Crystal  Symmetry  System  Functional  Remark  Result
single Ru atom adsorbed on monolayer 1T-HfS2  -  unreacted with the surface  r2SCAN+rVV10  this method missed its lab check  binding energy against the free atom (positive if bound) 4.53 eV
wurtzite ZnO  P63mc  K on Zn's site  HSE06  not checked against measurements  emission width at 300 K (electron capture at charge 0) 0.50 eV